{"compound": "W3CoB3", "space_group": "Cmcm", "system": "(100) surface, ending in W3CoB3 over W3CoB3", "method": "r2SCAN", "E_surf [J/m²]": 4.26}
{"compound": "Cu2 O5 Sc2 (001)", "space_group": "Pna21", "system": "outermost layer a half-occupied layer of O, subsurface Cu, from the bulk band edges", "method": "HSE06", "EA [eV]": 3.53}
{"compound": "PrSn2", "space_group": "Cmmm", "system": "(001) surface, ending in 3 Sn over Pr2Sn and, on the other side, ending in Pr2Sn over 3 Sn", "method": "r2SCAN", "average surface energy of the two slab faces [J/m²]": 1.06, "mean direction-averaged surface stress (tensile positive) [N/m]": 0.8}
{"compound": "strontium dialuminate (100)", "space_group": "Pmn21", "system": "outermost layer a half-occupied layer of SrO, subsurface Al, from the bulk band edges", "method": "r2SCAN", "ionization potential (IP) [eV]": 6.55}
{"compound": "zincblende zinc telluride", "system": "Sb interstitial migration, 1+ charge state", "method": "RPA+ on HSE06's orbitals", "remark": "this method missed its lab check", "Em (3D) [eV]": 0.72}
{"compound": "Cu2HfTe3", "space_group": "C2/m", "system": "Mg on Cu's site, site 4i at 0.05 0 0.15, in the growth that favours it most", "method": "r²SCAN with HSE06 band edges", "defect formation energy at mid-gap [eV]": 1.10}
{"compound": "Cd3 Mg1 Te4", "space_group": "P-43m", "system": "Te(i)", "method": "r²SCAN+rVV10 with HSE06 band edges", "luminescence band width at room temperature for capture of an electron by the defect with charge +1 [eV]": 0.25}
{"compound": "α-alumina", "space_group": "R-3c", "system": "Mg(Al)", "method": "PBE0", "(+/0) defect level above the top of the valence band [eV]": 0.66, "(0/-) defect level above the top of the valence band [eV]": 1.06, "experimental value": "Al2O3 (sapphire, R-3c): defect level above the valence band = 0.7 eV (single crystal, for Mg, 220 to 300 K, acceptor, thermal energy to free trapped hole, compensated crystals after UV excitation, thermal recombination kinetics)"}
{"compound": "La1 Mg1 Zn1 (11-21)", "space_group": "P-62m", "system": "outermost layer a half-occupied layer of MgZn, subsurface 2 Zn", "method": "r2SCAN", "work function [eV]": 3.33}
{"compound": "Br2 Ge1 Ho1 Tm1", "space_group": "P3m1", "method": "r²SCAN+rVV10", "closest Tm–Ge contact distance [Å]": 2.81, "closest Ho–Ge contact distance [Å]": 2.82, "closest Tm–Br contact distance [Å]": 2.91, "closest Ho–Br contact distance [Å]": 2.93}
{"compound": "I5 Rb3 Tl2", "space_group": "C2/m", "system": "electron self-trapping", "method": "r²SCAN+rVV10", "EST [eV]": 0.31, "trap level below the conduction band edge [eV]": 1.23, "structural distortion energy ΔE_dist [eV]": 0.92}
{"compound": "Ge2 O6 Ti1", "space_group": "C2/c", "system": "Ge(Ti)", "method": "r²SCAN with HSE06 band edges", "remark": "further charges may be stable", "ZPL of the conduction-band-to-defect transition (initial charge state +1) [eV]": 4.12, "E_rel (e⁻ capture at q = +1) [eV]": 1.44, "average phonon energy for electron capture in charge state +1 [meV]": 51, "lower bound on the HR factor for electron capture at charge +1": 28.3, "classical ΔEb for nonradiative electron capture at charge +1 [eV]": 1.25, "peak emission energy Eem for electron capture at charge +1 (if radiative) [eV]": 2.69}
{"compound": "La3 Ru1 Si3 (20-1)", "space_group": "C2/m", "system": "outermost layer La, subsurface La and La", "method": "r2SCAN", "mean in-plane tensile surface stress [N/m]": 1.3}
{"compound": "zincblende gallium phosphide", "system": "Co interstitial migration, neutral charge state, unpaired electrons: 1", "method": "RPA+ on r²SCAN's orbitals", "remark": "The search reached its limit of time before it had tried every likely hop, so a lower path is likelier than usual", "Em (3D) [eV]": 0.20}
{"compound": "Ba1 Hf2 O5 (100)", "space_group": "C2/m", "system": "outermost layer O, subsurface BaO, from the bulk band edges", "method": "r2SCAN", "EA [eV]": 2.59}
{"compound": "As2 Ca1 Zn2", "space_group": "P-3m1", "system": "Al(Zn), in the growth regime where the defect forms most readily", "method": "r²SCAN with HSE06 band edges", "formation energy (charge +1, Fermi level at VBM) [eV]": -0.25, "formation energy (charge 0, Fermi level at VBM) [eV]": 1.03}
{"compound": "β-silicon nitride", "system": "(B(Si) + B(Si)) complex", "method": "HSE06", "(-/2-) defect level above the top of the valence band [eV]": 1.91, "(-/2-) defect level below the bottom of the conduction band [eV]": 3.87}
{"compound": "Cr1 Mg1 Pd6 (001)", "space_group": "P4/mmm", "system": "outermost layer MgPd, subsurface 2 Pd and, on the other side, outermost layer 2 Pd, subsurface CrPd", "method": "r2SCAN", "average surface energy of the two slab faces [J/m²]": 1.57, "mean direction-averaged surface stress (tensile positive) [N/m]": 1.9}
{"compound": "Ba4 In1 Ir1 O8 (041)", "space_group": "Cmmm", "system": "outermost layer BaO, subsurface In and 2 O, from the bulk band edges", "method": "r2SCAN", "EA [eV]": 3.12}
{"compound": "K2 O9 Si3 Zr1", "space_group": "P63/m", "system": "v(O), 6h position, fractional coordinates 0.48, 0.39, 0.25, optimal growth conditions for forming this defect", "method": "r²SCAN with HSE06 band edges", "defect formation energy at mid-gap [eV]": 1.16}
{"compound": "Ca4 Nb2 O9", "space_group": "P21/c", "system": "v(O), 4e (0.48, 0.21, 0.22)", "method": "DD-RSH-CAM", "remark": "further charges may be stable", "(2+/+) defect level above the top of the valence band [eV]": 4.80, "(2+/+) defect level below the bottom of the conduction band [eV]": 1.45, "(+/0) defect level above the top of the valence band [eV]": 5.25, "(+/0) defect level below the bottom of the conduction band [eV]": 1.01}
{"compound": "triclinic ruthenium tetraphosphide", "system": "As(P), most favourable growth environment for this defect, position 2i, (x, y, z) = (0.18, 0.16, 0.78)", "method": "r²SCAN with HSE06 band edges", "defect formation energy at mid-gap [eV]": 0.29}
{"compound": "Ni2 Zn20 Zr1", "space_group": "Fd-3m", "system": "Al at infinite dilution", "method": "r2SCAN", "remark": "it replaces Zn", "enthalpy of solution at saturation [eV]": 0.00, "volume change [Å³ per solute atom]": 0.3}
{"compound": "Ba1 Ni4 O8 (01-15)", "space_group": "R-3m", "system": "outermost layer 2 O, subsurface BaNi2, from the bulk band edges", "method": "r2SCAN", "ionization potential (IP) [eV]": 4.10}